First-principles data

r2SCAN gives AlTa11N12 [R32] a volume of 10.7 Å³ per atom.

r2SCAN gives LaRhC2 [P41] a volume of 15.2 Å³ per atom.